Calculated properties

Neutral $\mathrm{V_{Fe}}$ in La$_{2}$Fe$_{2}$GeSi in P4mm, No. 99 (relative to the pure elements, supercell of 24 atoms) was studied in r²SCAN, where its defect formation energy equals 0.5 eV.

Within r²SCAN, neutral $\mathrm{V_{Al}}$ (next to 1 As and 3 Sb) in In$_{4}$Al$_{3}$As$_{4}$Sb$_{3}$ in R3m, No. 160 (supercell size: 42 atoms) is found to have a mean outward shift of the defect site's first shell of neighbours of -0.213 Å and a largest shift of a host atom of 0.270 Å.

A neutral Cd vacancy (site 4 of 5) in Cd5S4Se in Cm (30-atom cell, from the pure elements) was studied in r²SCAN, where its defect formation energy equals 4.4 eV.

the (100) PoGa$_{2}$Se$_{4}$ surface in I4/m, No. 87 (slab thickness = 11.3 Å) was studied in PBEsol, where its ionization energy equals 5.4 eV.